Simulation summary

C<sub>i</sub>-Sb<sub>Si</sub> in Si (charge -1, Cs symmetry, local vibrational mode: the 3rd highest of 3, mostly of atoms other than the defect's C) was studied in HSE06 at r2SCAN's lattice, where its harmonic wavenumber (64-site cell, one k-point) equals 549 cm-1.